When Ni<sub>4</sub>Pd<sub>5</sub> (I4/mmm) is calculated with PBEsol, the resistivity ρ<sub>a</sub> at room temperature is 4.6 μΩ cm and the resistivity ρ<sub>c</sub> at room temperature is 3.9 μΩ cm. We ran r2SCAN on CaAu2 (Imma) and found that its resistivity ρ<sub>a</sub> at room temperature is 10 μΩ cm, its b-axis resistivity at room temperature is 19 μΩ cm and its resistivity ρ<sub>c</sub> at room temperature is 13 μΩ cm. When LaRhGe2 (Cmcm) is calculated with r2SCAN, the resistivity ρ<sub>a</sub> at room temperature is 26 μΩ cm, the b-axis resistivity at room temperature is 100 μΩ cm and the resistivity ρ<sub>c</sub> at room temperature is 21 μΩ cm. We ran r2SCAN on NbRh<sub>3</sub>Ga<sub>2</sub> (P4/mmm) and found that its resistivity ρ<sub>a</sub> at room temperature is 11 μΩ cm and its resistivity ρ<sub>c</sub> at room temperature is 9.9 μΩ cm. We ran r2SCAN on SmPd2Ge2 (I4/mmm) and found that its resistivity ρ<sub>a</sub> at room temperature is 30 μΩ cm and its resistivity ρ<sub>c</sub> at room temperature is 12 μΩ cm. When YRh<sub>2</sub>Si<sub>2</sub> (I4/mmm) is calculated with r2SCAN, the resistivity ρ<sub>a</sub> at room temperature is 26 μΩ cm and the resistivity ρ<sub>c</sub> at room temperature is 12 μΩ cm. When Mn<sub>6</sub>AlGe (P4/mmm) is calculated with PBEsol, the resistivity ρ<sub>a</sub> at room temperature is 73 μΩ cm, the b-axis resistivity at room temperature is 55 μΩ cm and the resistivity ρ<sub>c</sub> at room temperature is 150 μΩ cm. We ran PBEsol + spin-orbit coupling on SrMg<sub>2</sub>Au (Cmcm) and found that its resistivity ρ<sub>a</sub> at room temperature is 17 μΩ cm, its b-axis resistivity at room temperature is 35 μΩ cm and its resistivity ρ<sub>c</sub> at room temperature is 30 μΩ cm. When LaRhSn (P-62m) is calculated with r2SCAN, the resistivity ρ<sub>a</sub> at room temperature is 130 μΩ cm and the resistivity ρ<sub>c</sub> at room temperature is 93 μΩ cm. We ran r2SCAN on NdIrSi3 (I4mm) and found that its resistivity ρ<sub>a</sub> at room temperature is 27 μΩ cm and its resistivity ρ<sub>c</sub> at room temperature is 28 μΩ cm. When YNiSi<sub>3</sub> (Cmmm) is calculated with r2SCAN, the resistivity ρ<sub>a</sub> at room temperature is 20 μΩ cm, the b-axis resistivity at room temperature is 85 μΩ cm and the resistivity ρ<sub>c</sub> at room temperature is 25 μΩ cm. We ran r2SCAN on Sc4As3S (Cmmm) and found that its resistivity ρ<sub>a</sub> at room temperature is 17 μΩ cm, its b-axis resistivity at room temperature is 16 μΩ cm and its resistivity ρ<sub>c</sub> at room temperature is 17 μΩ cm. When HfCuSiAs (P4/nmm) is calculated with r2SCAN, the resistivity ρ<sub>a</sub> at room temperature is 12 μΩ cm and the resistivity ρ<sub>c</sub> at room temperature is 51 μΩ cm. We ran r2SCAN on Hf<sub>2</sub>Ga (I4/mcm) and found that its resistivity ρ<sub>a</sub> at room temperature is 57 μΩ cm and its resistivity ρ<sub>c</sub> at room temperature is 22 μΩ cm. When CaMgAu<sub>5</sub> (I-4m2) is calculated with r2SCAN, the resistivity ρ<sub>a</sub> at room temperature is 16 μΩ cm and the resistivity ρ<sub>c</sub> at room temperature is 19 μΩ cm. When Y5SbP4 (R-3m) is calculated with PBEsol + spin-orbit coupling, the resistivity ρ<sub>a</sub> at room temperature is 24 μΩ cm and the resistivity ρ<sub>c</sub> at room temperature is 140 μΩ cm.